Calculated properties

Formula, Functional, Nearest-neighbour distance to Mg at the saddle point for the most facile hop [Å], "Perpendicular height at the transition state for the most favourable hop, referenced to the clean surface's highest atom [Å]", Magnitude of the adatom's Hirshfeld spin moment at the transition state of the lowest-barrier hop [μ_B]
Cr adatom on Mg(0001), r²SCAN+rVV10, 2.79, 1.99, 4.86